Calculated properties

We ran r²SCAN on the (211) surface of Ta2WRu (Fm-3m) and found that its WF is 4.02 eV.